crystal; space group; case; method; remark; calculated band gap [eV]
Bi2Mg2Ba; I4/mmm; (101) facet, film thickness 4.4 Å; HISS; -; 1.28
Ni5Pd; P-62m; -; v2-sregTM; -; 0.00
CsAgSnCl6; P312; -; HSEsol; -; 3.13
AlHfC2; P4/mmm; (110) facet, film thickness 9.0 Å; DFT (r2SCAN); -; 0.00
PtIr; -; (001) surface slab, thickness ≈ 8 Å, Rh substituted for the outermost Ir; hybrid DFT (HSE06); -; 0.00
Zn5Zr2Sc; I4/mmm; (100) facet, film thickness 6.6 Å; HISS; -; 0.00
WSb2S; C2/m; (110) facet, film thickness 12.5 Å; DFT (r2SCAN); doubtful: the gap is so narrow that the bands may be crossed or inverted; 0.04
AlGa2Ca4; R-3m; (10-11) facet, film thickness 13.1 Å; hybrid DFT (HSE06); -; 0.00